Calculated properties

| crystal | symmetry | theory | result |
|---|---|---|---|
| As2TeSe2 | No. 166 | HSE06 | theoretical monolayer band gap 1.05 eV |
| CuCrP2S6 | P21/c | r2SCAN+rVV10 | theoretical monolayer band gap 1.45 eV; theoretical single-layer minimum direct Eg (same spin channel) 1.48 eV |
| MnTlBr4 | No. 2 | HSE06 | theoretical monolayer band gap 1.04 eV |
| Nb3TeBr4Cl3 | P3m1 | HSE06 | theoretical monolayer band gap 1.69 eV |
| C6H10N8O12Sr | No. 15 | HSE06 | theoretical monolayer band gap 3.55 eV |
| AgPH2Se2 | C2/m | HSE06 | theoretical monolayer band gap 2.94 eV |
| AlSiAsS | No. 156 | r2SCAN+rVV10 | theoretical monolayer band gap 2.06 eV; theoretical smallest direct gap of the isolated layer 2.79 eV |
| SnZrS4 | No. 31 | r2SCAN+rVV10 | theoretical monolayer band gap 0.65 eV; theoretical smallest direct gap of the isolated layer 1.25 eV; theoretical monolayer bandgap with SOC 0.63 eV |
| CrI3 | No. 148 | HSE06 | theoretical monolayer band gap 2.00 eV |
| AgBSe2 | No. 4 | HSE06 | theoretical monolayer band gap 2.19 eV |
| PtSe2 | No. 166 | r2SCAN+rVV10 | theoretical monolayer band gap 1.57 eV; theoretical smallest direct gap of the isolated layer 1.80 eV; theoretical monolayer bandgap with SOC 1.39 eV |
| SnGe6Se8 | No. 148 | HSE06 | theoretical monolayer band gap 1.24 eV |
| Ti3CrS8 | No. 166 | r2SCAN+rVV10 | theoretical monolayer band gap 0.00 eV |
| PaOI | R-3m | HSE06 | theoretical monolayer band gap 0.85 eV |
| LaHIBr | No. 160 | HSE06 | theoretical monolayer band gap 4.51 eV |
| CdBiI | No. 11 | HSE06 | theoretical monolayer band gap 2.26 eV |
| PtBa2Si | No. 160 | r2SCAN+rVV10 | theoretical monolayer band gap 0.00 eV |
| Sn2P2O7 | No. 15 | HSE06 | theoretical monolayer band gap 5.32 eV |
| In2Mg2Te5 | No. 164 | HSE06 | theoretical monolayer band gap 1.40 eV |
| Zr(HPO3)2 | P-3m1 | HSE06 | theoretical monolayer band gap 6.15 eV |
| InSbS3 | No. 12 | HSE06 | theoretical monolayer band gap 1.90 eV |
| Re2ZnO8 | No. 164 | HSE06 | theoretical monolayer band gap 5.85 eV |
| CoCl2O8 | No. 148 | HSE06 | theoretical monolayer band gap 4.93 eV |
| Mn2TaSe6 | C2/m | r2SCAN+rVV10 | theoretical monolayer band gap 0.00 eV |